DFT results

Calculations on an extra Ag atom in amorphous HfO2 (charge -1, mean over cells' lowest sites) with r2SCAN meta-GGA (remark: this method missed its lab check; a learned potential made the glass; an electronic state is unsure) yield a nearest-neighbor distance of Ag of 2.31 Å.
Calculations on Ag interstitial in a-Ga2O3 (charge +1, mean over cells' lowest sites) with r2SCAN meta-GGA (remark: this method missed its lab check; a learned potential made the glass) yield a nearest-neighbor distance of Ag of 2.23 Å.